Simulation summary

crystal	space group	method	volume [Å³ per atom]
B3Na2	I4/mmm	r2SCAN+rVV10	11.9